Simulation summary

When cleavage fracture along a (0001) sheet of H_i defects in ruthenium (space group #194) (7.9 H per nm² or 1 per 2 primitive cells of the plane, neutral cell, cut between atomic planes 2.13 Å apart) is calculated with r2SCAN, the change in the relaxed work of separation per H atom (its segregation energy from the crystal to the new surface, negative if it embrittles) is -0.99 eV and the relative change in the relaxed work of separation (from the pure crystal's) is -21.8 %.